Crystal  Symmetry  System  Method  Surface energy [J/m²]
CdMgSe3Zn(010) slab  Imm2, orthorhombic  8.3 Å thick film  DFT (PBEsol)  0.40